Formula & System & Method & Minimum bond length from adsorbed-species chlorine to surface nickel [angstrom] & Intramolecular Ni–N bond length of the adsorbed species [angstrom] & Length of the longest C-N bond within the adsorbed species [angstrom] & Intra-adsorbate C–C bond length [angstrom] & Length of the longest Ni-Cl bond within the adsorbed species [angstrom] \\
\hline
Ni(tmeda)Cl2 adsorbed on Ni-terminated δ-Ni2Si(100) (axes b < a < c) & tmeda: tetramethylethylenediamine & rev-vdW-DF2 & 2.22 & 2.02 & 1.49 & 1.51 & 2.22 \\